{"compound": "cubic AuPdSc2", "space_group": "Fm-3m", "method": "TM", "heat of formation [eV/atom]": -0.8}
{"compound": "Sn2Pb2SSe3", "space_group": "R3m", "method": "MACE-MPA-0 (machine-learned potential)", "heat of formation [eV/atom]": -0.5}
{"compound": "tetragonal Al2GaP2As", "space_group": "I-4m2", "method": "r²SCAN", "heat of formation [eV/atom]": -0.6}
{"compound": "rhombohedral ReKCl6", "space_group": "R-3", "method": "PET-OMat-S (machine-learned potential)", "remark": "doubtful: it relaxed to a cell whose proportions differ from the given one's by over 8%", "heat of formation [eV/atom]": -1.2}
{"compound": "GaB2NSb2", "space_group": "P3m1", "method": "PBEsol+D4+SOC", "heat of formation [eV/atom]": 0.1}
{"compound": "tetragonal Zn2PdNb", "space_group": "P4/mmm", "method": "GGA-PBEsol", "remark": "doubtful: it relaxed to a cell whose proportions differ from the given one's by over 8%", "heat of formation [eV/atom]": -0.3}
{"compound": "hexagonal ordered CuGa0.5Al0.5O2", "space_group": "P-6m2", "method": "r²SCAN", "heat of formation [eV/atom]": -1.9}
{"compound": "tetragonal SnIn2Cu2Sb", "space_group": "P-4m2", "method": "r²SCAN", "heat of formation [eV/atom]": 0.0}
{"compound": "cubic magnesium dioxide", "method": "MACE-MPA-0+D3(BJ) (machine-learned potential)", "heat of formation [eV/atom]": -1.9, "experiment": "formation enthalpy = -148.9 kcal/mol (298 K)"}
{"compound": "orthorhombic ordered TaGe0.25Si1.75", "space_group": "Pmm2", "method": "r²SCAN", "heat of formation [eV/atom]": -0.3}
{"compound": "tetragonal Al5CoRu4", "space_group": "P4/mmm", "method": "r²SCAN+rVV10", "heat of formation [eV/atom]": -0.7}
{"compound": "triclinic BiInK2I5Br", "space_group": "P1", "method": "r²SCAN", "heat of formation [eV/atom]": -1.2}